{"formula": "bare Cu(111)", "case": "C atom (bonded to 3 H and Al; one of 2 alike) of intact adsorbed AlMe2(OiPr), coverage 0.67 per nm²", "xc": "RPBE ΔSCF on r2SCAN+rVV10 geometries", "remark": "its lab check passed, but had no case like this", "E_B(C 1s) (E_F = 0, calibrated to one experimental line) [eV]": 282.92}
{"formula": "α-quartz SiO2", "sg": "P3221", "case": "C on Si's site next to a vacancy of O, net spin 1 μB at charge +1 and 0 μB at charge 0, in a metastable form at charge +1", "xc": "DD-r2SCAN + one-dimensional multiphonon theory with HSE06 coupling", "remark": "one charge is never the lowest (negative U); one vibration describes it poorly; from an extrapolated curve; such values missed their lab check badly, and real capture can be far faster", "direct non-radiative multiphonon capture cross-section for holes at 300 K, defect initially in charge state 0 [cm²]": 4.6e-17}
{"formula": "4H-silicon carbide", "case": "Mo_i, 4H polytype, charge +3, spin 3/2, about C3v symmetry, nucleus: Si with 4 C at 1.88 to 1.91 Å, 3.69 Å from the atom with the most spin, mean of 3 alike", "xc": "HSE06", "remark": "the ground state is unsure; the isotropic part lacks core polarization", "eigenvalue of A(²⁹Si) closest to zero [MHz]": -1.96, "²⁹Si principal hyperfine coupling constant (intermediate in magnitude) [MHz]": -2.12, "²⁹Si HF tensor principal value A_ii (largest in magnitude) [MHz]": -3.80}
{"formula": "second intermediate in the aqueous cleavage of the Si-Ge bond of SiH2-Ge on an edge of a ten-atom cage cut from silicon and capped with H, as on a (100) face, with Si elsewhere (a cluster model of SiGe) by HF2⁻", "case": "3 further explicit waters, etchant at 1 mol/L, associative path; at this point: with the bond broken and a new group on the center", "xc": "ωB97M-V/SMD//B3LYP-D4", "WBI of the Si–Ge bond to the leaving group": 0.07, "charge of the central Si in Knizia's intrinsic atomic orbital scheme [e]": 0.88, "leaving-germanium IAO charge [e]": -0.40, "Si–F Wiberg index for the newly created bond": 0.55}
{"formula": "SrO-terminated tetragonal SrTiO3(001), initially clean, with 9.9 HF nm⁻² adsorbed", "case": "in-plane supercell area: 1.21 nm2", "xc": "r2SCAN+rVV10", "remark": "a rebuilt layer, which a real surface needn't reach", "highest occupied energy level in the top half of the slab with respect to vacuum [eV]": -6.24, "CBM of the slab's upper half vs. vacuum [eV]": -3.79}
{"formula": "H2 adsorbed on Ru(0001) precovered with 11.8 F per nm²", "case": "1.02 nm² cell", "xc": "optB88-vdW//rev-vdW-DF2", "remark": "the same calculation in rev-vdW-DF2 missed its lab check on clean surfaces", "adsorption energy (negative values indicate binding) [eV]": -0.07}
{"formula": "tetragonal (P42/nmc) Hf0.5Zr0.5O2 with Sc on 9.38% of the cation sites and P on 9.38% of the cation sites", "case": "stress-free, one quasi-random Hf13Zr13Sc3P3O64 cell", "xc": "r2SCAN+rVV10", "remark": "the tetragonal cell is distorted, and is tetragonal only on average", "density [g/cm³]": 7.439}
{"formula": "rutile tin dioxide", "sg": "P4_2/mnm", "case": "Ni_Sn, charge -1, spin 3/2, about D2h symmetry, nucleus: Sn with 6 O at 2.03 to 2.09 Å, 3.68 Å from the atom with the most spin, mean of 4 alike", "xc": "HSE06", "remark": "the ground state is unsure; the isotropic part lacks core polarization", "principal ¹¹⁹Sn hyperfine coupling constant of smallest magnitude [MHz]": 0.07, "¹¹⁹Sn HFC tensor principal value (second largest in magnitude) [MHz]": -0.71, "largest-magnitude ¹¹⁹Sn A-tensor principal component [MHz]": -5.39}
{"formula": "zinc-blende GaP", "sg": "F-43m", "case": "Hg on Ga's site, charge 0, spin 1/2, about Cs symmetry, nucleus: Hg with 4 P at 2.47 to 2.54 Å, part of the defect, 2.54 Å from the atom with the most spin", "xc": "HSE06", "remark": "probably depends on the cell's size; sensitive to the k-mesh; the isotropic part lacks core polarization", "¹⁹⁹Hg isotropic hyperfine coupling constant A_iso [MHz]": -424, "anisotropic ¹⁹⁹Hg hyperfine constant b (A∥ = a + 2b) [MHz]": 65.8}
{"formula": "silicon-rich hydrogenated amorphous silicon nitride (SiN:H) with 13% H (modelled as Si52N56H16)", "case": "one He atom, at one cell's lowest site, centred 2.74 Å from the nearest atom of the undisturbed glass, closest contact He to H 2.75 Å", "xc": "rev-vdW-DF2 on r2SCAN+rVV10 geometries", "remark": "not checked against measurements; the glass is a bond-switching model", "dissolution energy (referenced to the free gas, negative if favorable) [eV]": -0.05}
{"formula": "a-In-Zn-O (cation ratio In:Zn = 1:2)", "case": "O atom (bonded to 1 In and 3 Zn; 3.33 Å from the defect) at an O vacancy (charge +2; the missing O was bonded to 2 In and 2 Zn; nearest metals Zn at 2.2 Å, In at 2.5 Å, Zn at 2.6 Å, In at 2.6 Å and Zn at 3.3 Å)", "xc": "HSE06 on r2SCAN geometries", "remark": "such values missed their lab check; a learned potential made the glass", "oxygen-17 quadrupolar coupling C_Q [MHz]": -2.14}
{"formula": "bare (100)-oriented germanium surface with asymmetric dimers in a primitive (2×2) pattern", "case": "C atom (bonded to 3 H and N; one of 6 alike) of intact adsorbed SiH(NMe2)3, 0.78 nm⁻² coverage", "xc": "PBEsol ΔSCF on r2SCAN+rVV10 geometries", "remark": "its lab check passed, but had no case like this", "C 1s core-level binding energy (CLBE, from the surface's pre-adsorption vacuum level, aligned to one measured peak) [eV]": 292.01}